DFT results

Crystal	Symmetry	Theory	Result
Ni₅P₄ (pentanickel tetraphosphide)	P6₃mc	r²SCAN	unscreened Drude plasma energy 2.43 eV; unscreened plasma energy (minimum over polarisation directions) 2.21 eV; solar absorptivity of the opaque material 46 %; light transmittance τ_v of a 10 nm layer 24 %; average interband ε₂ between 800 and 2500 nm 33
Cu₆SnSi (copper tin silicide)	Pmm2	r²SCAN	unscreened Drude plasma energy 6.78 eV; unscreened plasma energy (minimum over polarisation directions) 6.32 eV; energy of the lowest-lying plasmon 15.65 eV; solar absorptivity of the opaque material 32 %; light transmittance τ_v of a 10 nm layer 24 %; hyperbolic bandwidth 0.00 eV
V₄Ru₅Si (vanadium ruthenium silicide)	P4/mmm	r²SCAN	unscreened Drude plasma energy 4.25 eV; unscreened plasma energy (minimum over polarisation directions) 2.53 eV; energy of the lowest-lying plasmon 16.92 eV; solar absorptivity of the opaque material 39 %; light transmittance τ_v of a 10 nm layer 12 %; hyperbolic bandwidth 0.00 eV
K₃Ga₂Sb₂ (potassium gallium antimonide)	Immm	r2SCAN+rVV10	unscreened Drude plasma energy 1.60 eV; unscreened plasma energy (minimum over polarisation directions) 0.40 eV; energy of the lowest-lying plasmon 0.62 eV; interband threshold energy E_ib 1.68 eV; width of the transparent region above the plasmon frequency 1.06 eV; solar absorptivity of the opaque material 71 %
Ga-Al compound Ga₂Al₅	R3̄m	r²SCAN	unscreened Drude plasma energy 12.52 eV; unscreened plasma energy (minimum over polarisation directions) 12.46 eV; energy of the lowest-lying plasmon 14.91 eV; −ε′/ε″ (633 nm) 8.4; solar absorptivity of the opaque material 3 %; light transmittance τ_v of a 10 nm layer 9 %
Ag₃ThI₂Br₆	C2/m	r2SCAN+rVV10	unscreened Drude plasma energy 1.26 eV; unscreened plasma energy (minimum over polarisation directions) 1.12 eV; energy of the lowest-lying plasmon 13.21 eV; solar absorptivity of the opaque material 86 %; light transmittance τ_v of a 10 nm layer 92 %; hyperbolic bandwidth 0.10 eV
LaRhSb₂ (lanthanum rhodium antimonide)	P4/nmm	r2SCAN+rVV10	unscreened Drude plasma energy 3.72 eV; unscreened plasma energy (minimum over polarisation directions) 2.43 eV; energy of the lowest-lying plasmon 14.87 eV; −ε′/ε″ (633 nm) 0.17; solar absorptivity of the opaque material 42 %; light transmittance τ_v of a 10 nm layer 35 %
Rb-Au-Sn compound Rb₂Au₂Sn	C2/c	r²SCAN	unscreened Drude plasma energy 2.44 eV; unscreened plasma energy (minimum over polarisation directions) 1.93 eV; energy of the lowest-lying plasmon 7.20 eV; −ε′/ε″ (633 nm) 0.08; solar absorptivity of the opaque material 51 %; light transmittance τ_v of a 10 nm layer 40 %
Ca-Mg-In compound CaMgIn	Pnma	r²SCAN	unscreened Drude plasma energy 3.50 eV; unscreened plasma energy (minimum over polarisation directions) 3.26 eV; energy of the lowest-lying plasmon 10.99 eV; −ε′/ε″ (633 nm) 0.46; solar absorptivity of the opaque material 38 %; light transmittance τ_v of a 10 nm layer 27 %
NiRhIr2	I-4m2	r²SCAN	unscreened Drude plasma energy 6.18 eV; unscreened plasma energy (minimum over polarisation directions) 4.41 eV; −ε′/ε″ (633 nm) 0.59; solar absorptivity of the opaque material 23 %; light transmittance τ_v of a 10 nm layer 8 %; hyperbolic bandwidth 0.00 eV
La₄AgSnO (lanthanum silver tin oxide)	Cmcm	r²SCAN	unscreened Drude plasma energy 1.69 eV; unscreened plasma energy (minimum over polarisation directions) 1.55 eV; energy of the lowest-lying plasmon 8.68 eV; −ε′/ε″ (633 nm) 0.15; solar absorptivity of the opaque material 48 %; light transmittance τ_v of a 10 nm layer 37 %
Ca-Al compound Ca₄Al₅	P6₃/mmc	r²SCAN	unscreened Drude plasma energy 2.67 eV; energy of the lowest-lying plasmon 11.97 eV; −ε′/ε″ (633 nm) 0.14; solar absorptivity of the opaque material 42 %; light transmittance τ_v of a 10 nm layer 25 %; hyperbolic bandwidth 0.00 eV